1. CuNb₂, slab model of the (001) surface, ~9 Å thick, outermost Nb replaced by Cr: PBEsol+SOC computed E_g 0.00 eV
2. Cu₄Mo [#139], (110) facet, slab thickness = 3.6 Å: SG4 (remark: doubtful: it includes the strain energy of another functional's geometry) γ_surf 2.04 J m-2
3. ReSeTe [#216], (001) facet, slab thickness = 15.3 Å: DFT-r2SCAN WF 4.68 eV
4. molybdenum: r2SCAN+SOC electronic DOS in a window of about ±0.4 eV centered on the Fermi energy 0.631 states/eV per atom